mBEEF gives In<sub>4</sub>Al<sub>4</sub>N<sub>2</sub>AsP<sub>5</sub> (space group #44) (remark: doubtful: it includes the strain energy of another functional's geometry) an excess enthalpy over a mechanical mixture of Amm2 In<sub>2</sub>Al<sub>2</sub>NAs<sub>3</sub> and Amm2 In<sub>2</sub>Al<sub>2</sub>NP<sub>3</sub> of 4.377 meV atom⁻¹.